Crystal & System & Functional & Remark & Initial-state O 1s binding energy relative to the average for oxygen in the defect-free film [eV] & Initial-state ΔBE(O 1s) vs. the same atom without the defect [eV] \\
\hline
amorphous InGaZnO4 (cooled at 270 K/ps) & O atom (bonded to 2 In and 1 Ga; 2.80 Å from the defect) at an O vacancy holding one H (charge +1; as H on metal; the missing O was bonded to 2 In and 1 Ga; nearest metals Ga at 1.9 Å, In at 2.1 Å, In at 2.5 Å, Ga at 3.5 Å and In at 3.5 Å) & DFT-r2SCAN & not checked against measurements; a learned potential made the glass; without the cell's charged background, about 0.2 eV higher per unit of positive charge; with the core hole its sign may differ & -0.16 & 0.15 \\